At the DFT-r2SCAN level, an O atom (neighbours Ga at 1.82 Å (which has 4 O), Ga at 1.87 Å (4 O), Ga at 2.00 Å (4 O); 2.47 Å from the defect) at an O vacancy holding one H (charge -1; as H on metal; the missing O was bonded to 1 In, 2 Ga and 1 Zn; nearest metals In at 1.6 Å, Ga at 2.0 Å, Ga at 2.1 Å, Zn at 2.7 Å and Ga at 3.5 Å) in amorphous indium gallium zinc oxide with an atomic ratio of In:Ga:Zn = 2:3:1 (remark: such values missed their lab check; a learned potential made the glass; it may ionize in a larger cell; metals trap two of the electrons, and in HSE06 such forms are almost never as stable as charge +1) shows an electric quadrupole coupling constant C_Q of the O-17 nucleus of 5.90 MHz and a quadrupolar asymmetry parameter ηQ of 0.74.

At the r²SCAN on r²SCAN+rVV10 geometries level, a surface O atom (bonded to Ti, and to Zr of the adsorbate; 0.3 Å above the adsorbate-free surface's top heavy atom) beside the adsorbed product of the step O-H* + Zr(NMe2)4 → O-Zr(NMe2)3* + HNMe2 on hydroxylated anatase TiO2(001) surface (4.7 terminal OH/nm²) (surface coverage 0.78 nm⁻²) (remark: the real surface's full reconstruction is left out; the product may have lower forms) shows a ground-state Bader charge of O of -1.14 e and a Bader charge on core-ionised O, counting the hole's positive charge of -0.73 e.

According to r²SCAN+rVV10//rev-vdW-DF2, the reaction Ni(acac)2(g) + 8 O2(g) → Ni(s) + 10 CO2(g) + 7 H2(g) (acac: acetylacetonate) (remark: this method missed its lab check, putting depositions too far uphill) has a reaction energy from total electronic energies of -28.91 eV, a ΔG at 200 °C with each gas at 1 bar of -34.61 eV, a ΔG at 300 °C with each gas at 1 bar of -35.55 eV and a ΔG at 400 °C with each gas at 1 bar of -36.51 eV.

According to HSE06 ΔSCF on r²SCAN geometries, an In atom (neighbours O at 2.01, 2.09, 2.10, 2.17 and 2.63 Å; nearest metal Ga at 3.07 Å) in amorphous indium-gallium oxide (2:1 In:Ga) (defect-free quenched configuration #8) (remark: not checked against measurements; a learned potential made the glass) has a ΔBE(In 3d) relative to the In mean in the defect-free film of 0.59 eV.

According to DFT-HSE06, a substitutional boron impurity at the oxygen site in zeta-Nb2O5 (Wyckoff position 8f, coordinated by 2 Nb at 1.94 Å on average) (remark: a lower state may be missing; an unsure finite-size correction) has a ZPL energy for hole capture by the +4 charge state of 3.26 eV, a reorganisation energy λ for hole capture by a centre of charge +4 of 0.96 eV, a mean phonon energy Eph for capture of a hole by the +4 charge state of 93 meV, a lower bound to the Huang-Rhys S factor for hole capture at a centre in charge state +4 of 10.3, a classical nonradiative hole-trapping barrier (defect charge +4 before capture) of 1.39 eV and a peak emission energy Eem for hole capture at charge +4 (if radiative) of 2.30 eV.

According to DFT-r2SCAN, manganese diffusion by exchange with a vacancy in hexagonal molybdenum phosphide MoP [P-6m2] (replacing molybdenum, with a molybdenum-site vacancy as its partner) (remark: not checked against measurements; activation energies built on it missed their lab check) has an activation energy for migration within the (001) plane of 3.81 eV, an upper bound on the barrier to 3D long-range migration, Em of 5.23 eV and a highest saddle-point energy for solute jumps, relative to the most stable solute–vacancy pair of 1.43 eV.

According to r²SCAN+rVV10, the band of the symmetric N-C stretch of CH3 bonded to N (one mode per cell) at the reacting site before the step SiMe3* → SiMe2* + Me* (earlier: SiMe3(NMe2) dissociates at its bond to NMe2) on pristine Al(111) (1.1 nm² surface cell) (remark: such values missed their lab check in r2SCAN+rVV10) has a wave number (harmonic) of 905 cm^-1 and an ω_harm (D in place of H) of 801 cm^-1.

At the RPBE//r²SCAN+rVV10 level, the etch step (*Si)GeCl3 + Cl2(g) → *SiCl + GeCl4(g) (Cl2 breaking the last Ge-Si back bond; once the site has reacted with 2 Cl2) on Cl-terminated Si0.5Ge0.5(100)-(2×1) with one Cl per dimer atom (at the Ge that starts bonded to Cl at 2.18, Cl at 2.18, Cl at 2.19, Cl at 2.77 and Si at 2.53 Å, whose 2.53 Å bond breaks, 1.22 nm² cell) (remark: not checked against measurements; includes the strain of a crowded layer; may include the relief of strain in an etched pit; one random arrangement of the alloy) shows an energy of the separated products relative to the separated reactants of -4.81 eV.

At the rev-vdW-DF2 level, MoOCl2 adsorbed on Si-terminated Mo3Si(110) precovered with 17.7 Si per nm² (1.35 nm² cell) (remark: the search may have missed a lower arrangement of the layer) shows a shortest Mo–Si bond length between adsorbate and surface of 2.44 Å, a shortest Cl–Si bond length between adsorbate and surface of 2.34 Å, a shortest O–Si bond length between adsorbate and surface of 1.64 Å, a longest Mo-Cl bond length in the adsorbate of 2.54 Å and a d_Mo–O of the adsorbed species of 1.98 Å.

At the RPBE level, diffusion of the pair of substitutional S and a vacancy on Si sites along the coincidence interface of Si-terminated CoSi2(111) with Ta-terminated WC-type TaN(0001) (matched at 7:12 surface cells, rotated by 10.9°, TaN strained by -2.2% and -2.2%) (remark: the same calculation in r2SCAN missed its lab check; an idealized interface) shows a segregation energy relative to the same defect in bulk CoSi2 (negative = favourable) of -1.58 eV.

At the DFT-PBEsol level, the band of the symmetric Mo-O stretch of O bonded to Mo and Ru (one mode per cell) at the reacting site before the step MoO2Cl* → MoO2* + Cl* (earlier: MoO2Cl2 dissociates at its bond to Cl) on pristine Ru(0001) (1.0 nm² surface cell) (remark: not checked against measurements) shows an absolute IR intensity A per cell (E-field perpendicular to the surface) of 0.8 km/mol.

At the DFT-HSE06 level, a phosphorus–hafnium defect pair (P_Si–Hf_Si) in beta-Si3N4 (charge 0, spin 1/2, about C1 symmetry, nucleus: P with 4 N at 1.57 to 1.67 Å, part of the defect, 3.07 Å from the atom with the most spin) (remark: this charge is never the stable one) shows a N↑ − N↓ in the atom's Voronoi cell of 0.024 electrons, a s-orbital spin population in the atom's PAW sphere of 0.012 electrons and a site-projected net spin of p character (PAW sphere) of 0.016 electrons.

According to PW6B95-D3(BJ)//ωB97X-D3(BJ), an intermediate of the gas-phase ligand exchange Sc(Me-amd)Cp2 + AlH3 → ScH(Me-amd)Cp + AlH2Cp (singlet, with both the old and the new bonds; Me-amd: N,N'-dimethylacetamidinate) (remark: not checked against measurements) has a relative enthalpy ΔH at 298 K (isolated reactants taken as zero) of -49.0 kJ mol⁻¹.

According to r²SCAN on r²SCAN+rVV10 geometries, an N atom (bonded to 2 C and Zr, and to Ir of the surface; one of 2 alike) of intact adsorbed Zr(NEtMe)4 on bare Ir(111) surface (surface coverage 0.63 nm⁻²) has a ground-state Bader charge of N of -1.13 e, a Bader charge on core-ionised N, counting the hole's positive charge of -1.15 e, an increase in the adsorbate's Bader electron population with the core hole (an overestimate of the charge transfer) of 0.66 and a range (max − min) of N 1s shifts over like atoms in the initial-state approximation of 0.06 eV.

At the optB86b-vdW on r²SCAN geometries level, a substitutional calcium impurity at the aluminum site in hexagonal titanium aluminum nitride Ti2AlN [P63/mmc] (remark: not checked against measurements) shows a defect formation energy of dissolved Ca, chemical potentials fixed by bulk Ca and bulk Al of 2.72 eV.

At the ωB97M-V/SMD//B3LYP-D4 level, Si–H bond scission by OH⁻(aq) in the SiGe model cluster SiH(GeH3)(OH)–H (with 3 extra explicit water molecules and 1 M etchant, via an associative route) (remark: this method missed its lab check) shows a ΔE‡_elec(gas) contribution to ΔG‡ (25 °C) of 33.5 kJ mol⁻¹, a continuum solvation contribution to the Gibbs energy of activation at 25 °C of 12.5 kJ mol⁻¹, a zero-point energy contribution to the Gibbs free energy of activation at 25 °C of -0.4 kJ mol⁻¹, a thermal enthalpy term in the activation free energy at 25 °C of -6.4 kJ mol⁻¹ and a -TΔS term in the Gibbs free energy barrier at 25 °C of 16.8 kJ mol⁻¹.

According to PBE0-D3(BJ) on r²SCAN+rVV10 geometries, the reaction S-S + NH3 → S-NH2 + H-S of one molecule with one S-S bond in a-GeS2 (one bond chosen as typical (2.06 Å), attacked S coordinated by 1 S and 1 Ge, leaving S by 1 S and 1 Ge, angle to the bond 94°) (remark: a learned potential made the glass; the highest of 2 saddles) has a computed HOMO–LUMO gap of the transition-state cell at Γ of 2.31 eV.

According to LAK + Landauer transport, the Cl-decorated Σ9 (114)[1-10] symmetric tilt grain boundary in fcc Rh (Rh-site substitution, solute areal density 3.26 nm⁻²) (remark: the same calculation in r2SCAN missed its lab check on pure metals' clean boundaries; the solute changed the boundary's structure; may not be converged; the boundary changed form in its last relaxation) has a solute-induced increase in specific grain boundary resistance of 0.115 fΩ m², an areal resistance of 0.514 fΩ m², a 1 − T̄ (T̄ = mean electron transmission probability) of 55.1 % and an area-normalised Landauer conductance, G/A of 1.073 ×10¹⁵ S/m².

According to PBE0-D3(BJ)/SMD//B3LYP-D4, the aqueous cleavage of the Ge-Ge bond of Ge(GeH3)3-GeH3 (a cluster model of germanium) by water (helped by NH3) (3 further explicit waters, etchant at 1 mol/L, direct path with no adduct) (remark: this method missed its lab check; the change with temperature is unreliable; ωB97M-V's barriers for Ge and SiGe are far above those from measured etch rates) has a log10 of the pseudo-first-order Eyring rate constant per bond in s⁻¹ at 80 °C and 1 mol/L etchant of -9.5.

According to rev-vdW-DF2, the band of the Si-O stretch of O bonded to Al and Si (mixed with the Al-O stretch of O bonded to Al and Si; one mode per cell) at the reacting site after the step O-SiMe3* + AlCl3 → O-AlCl2* + SiMe3Cl (earlier: SiMe3(NMe2) binds at O-H and loses NMe2 as HNMe2) on α-cristobalite SiO2(101) slab bearing 4.9 single silanols (≡Si-OH) per square nanometer of surface (1.6 nm² surface cell) (remark: such values missed their lab check in r2SCAN+rVV10; the product may have lower forms) has a wave number (harmonic) of 1092 cm^-1.

According to r²SCAN-D4//ωB97X-D3(BJ), the reactant-side complex (gas-phase oxidative addition, Ru(CH2CHCH2)2 + HI → RuH(CH2CHCH2)2I) (S = 0) (remark: not checked against measurements) has a relative enthalpy ΔH at 298 K (isolated reactants taken as zero) of -60.9 kJ mol⁻¹.

According to PBE0-D3(BJ)//ωB97X-D3(BJ), the gas-phase abstraction BBr3 + GeH3 → BBr2 + GeH3Br has a heat of reaction ΔH at 298 K of 61.3 kJ mol⁻¹.

According to DD-PBE0 on HSE06 geometries, a vacancy–silicon defect pair (v_Al–Si_Al) in wurtzite AlN (charge +1, spin 3/2, about C1 symmetry, nucleus: Si with 4 N at 1.70 to 1.79 Å, part of the defect, 5.02 Å from the atom with the most spin) (remark: the ground state is unsure; the isotropic part lacks core polarization) has a ²⁹Si a_iso of 2.54 MHz and an anisotropic ²⁹Si hyperfine constant b (A∥ = a + 2b) of -0.16 MHz.

At the r²SCAN ΔSCF level, an O atom (bonded to 1 Si at 1.64 Å and 2 W at 2.07 to 2.20 Å; 2.5 Å from the defect's centre; 1.6 Å into the amorphous SiO2 from the electrode's outer plane) at a W vacancy (in the electrode's outer plane) in a stack of amorphous SiO2 between W(110) electrodes with 1.8 more O per nm² (remark: atoms' shifts narrowly missed their lab check; one small model of the interface; the stack has a lower, rebuilt form) shows a defect-induced shift in the O 1s binding energy of the same atom of -0.42 eV.